First-principles data

Task: estimate the PBEsol ΔSCF on r2SCAN+rVV10 geometries result for an F atom (bonded to S; 2.6 Å above the adsorbate-free surface's top heavy atom) of intact adsorbed SF4 on surface-hydroxylated m-HfO2(-111) (2.3 OH_t and 2.3 OH_br per nm²) (surface coverage 0.76 nm⁻²) (remark: its lab check passed, but had no case like this; partly dissociated, with a bond stretched by over 18%; at best metastable, as a reacted form is lower).
Answer: core-level F 1s binding energy (from the vacuum level of the adsorbate-free surface, calibrated to one measured line) 692.31 eV